First-principles data

* FrTcO4 (I41/amd): DFT (r2SCAN) francium electric field gradient (Vzz) -15.1 ×10²¹ V/m², EFG asymmetry (Fr) 0.00, technetium electric field gradient (Vzz) 0.83 ×10²¹ V/m², EFG asymmetry (Tc) 0.00, unsigned quadrupole coupling constant (QCC) of Tc 2.59 MHz, highest-frequency Tc NQR line 0.432 MHz
* La4IrGe (P21/m): DFT (r2SCAN) magnetic moment 0.12 μB per atom
* AuNp2I8 (P-1): r2SCAN+rVV10 μ_0M_s 0.18 T, spin polarization at the Fermi level 100 %
* monoclinic Ac2KO6Ta (C2/m, no. 12): r2SCAN shifted to the HSE06 gap static refractive index n(0) 1.90, optical dielectric constant 3.61, refractive index at 589 nm 1.93, Δn(λ → ∞) 0.019, Δn(589 nm) 0.021, V-number 43
* hexagonal ClLa2Tc2 (P6_3/mmc, no. 194): r2SCAN+rVV10 wavelength of the dip in reflectivity 480 nm, reflectivity at the bottom of the spectral dip 38 %
* monoclinic HfO6Sb2Tl2 (C2/m, no. 12): r2SCAN+rVV10 b-axis hole effective mass 0.37 m0, hole effective mass mh* at 8° from the (001) normal 0.46 m0, hole effective mass mh* at 8° from [100] 3.6 m0
* hexagonal BCo3FeY (P6/mmm, no. 191): DFT (r2SCAN) logarithmic volume derivative of the magnetic moment 0.91, bulk modulus 161 GPa
* orthorhombic C6H6ClN (Pnma, no. 62): r2SCAN+rVV10 energy separation between the two highest valence bands 0.00 eV
* Sb16Se21S3 (P-1): r2SCAN+rVV10 elastic constant C11 58.3 GPa, elastic constant C12 18.1 GPa, elastic constant C13 14.2 GPa, elastic constant C22 73.7 GPa, elastic constant C23 14.7 GPa, elastic constant C33 29.1 GPa
* rhombohedral TaTe8Ti3 (R-3m, no. 166): r2SCAN+rVV10 ΔEf -0.71 eV atom⁻¹
* monoclinic BiI6KNa2 (C2, no. 5): r2SCAN+rVV10 theoretical Eg (direct) 3.19 eV, theoretical E_gap with SO coupling 2.12 eV
* tetragonal La5Mg3 (P4/mmm, no. 123): DFT (r2SCAN) average Bader volume of La 35.1 Å^3, average Bader volume of Mg 30.5 Å^3
* orthorhombic Cl2DyS2Tb (Pmm2, no. 25): r2SCAN+rVV10 volume per atom 26.5 A^3/atom
* CuGa5S8 (P-42m): DFT (r2SCAN) bulk/shear modulus ratio 1.64, vl 4.99 km s⁻¹, shear wave velocity 2.90 km s⁻¹, average elastic wave velocity vm 3.21 km s⁻¹, θ_Debye 349 K, theoretical minimum κL 0.80 W/m-K
* La2Sc4Sn3O2 (I4/mmm), 119Sn Mössbauer spectrum: DFT (r2SCAN) average Mössbauer isomer shift (IS) referenced to CaSnO3 or SnO2 1.81 mm/s
* rhombohedral La3PuRb3S8 (R-3m, no. 166): hybrid DFT (HSE06) theoretical band gap Eg 2.05 eV